We ran DFT (HSE06) on BaMn₂O₄ in P2₁/m and found that its HSE06 band gap before the G0W0 quasiparticle correction is 3.05 eV.

We ran DFT (HSE06) on CaV3O5 in P21/m and found that its HSE06 band gap before the G0W0 quasiparticle correction is 1.38 eV.

We ran DFT (HSE06) on calcite-type VBO3 in R-3c and found that its HSE06 band gap before the G0W0 quasiparticle correction is 2.83 eV.

When Mg₃NiO₄ in R-3m (start: HSE06) is calculated with DFT (HSE06), the HSE06 band gap before the G0W0 quasiparticle correction is 5.19 eV.